DFT results

According to SevenNet-l3i5 (machine-learned potential), VCoNi2Si5 (Imm2) has an average volume per atom of 13 A^3/atom.